[r²SCAN] PaDyO4 in P42/mmc: modulus of rigidity (G) = 92 GPa, Young's modulus E = 241 GPa
[r²SCAN] ReBaO3 in P63/mmc: computed electronic band gap = 1.1 eV
[HSEsol] CaCdBeSO4F4 in I-4m2: formation enthalpy = -2.6 eV/atom
[r²SCAN] BeCN2 in Pnma, neutral Be-site vacancy (VBe), Be-rich: formation enthalpy = 7.0 eV
[r²SCAN+rVV10] VPdKO4 (001) in C2/m: surface energy γ = 0.3 J m⁻²
[r²SCAN] AlB2-type ZrB2 (10-12) in P6/mmm: surface energy γ = 3.5 J m⁻²
[PBE0] Lu8YAl7O24 in P-1: formation enthalpy = -3.4 eV/atom
[r²SCAN] Ga2Ti4N3 in P-3m1: computed electronic band gap = 0.0 eV
[r²SCAN+U] Mo9FeCa10O40 in I-4 (remark: the magnetic order is undecided): total magnetic moment per atom = 0.0 μB per atom
[HSE06] ZrMgLi2O4 in I-4m2: computed electronic band gap = 4.8 eV
[r²SCAN+rVV10] Sn4RhHg3Ag8Te8Se8 (11-1) in C2: surface energy γ = 0.4 J m⁻²
[a fit to the RPA's screening (on r²SCAN's bands)] Ti4ZrPb5O15 in Cmm2: inverse screening length μ = 1.37 Å⁻¹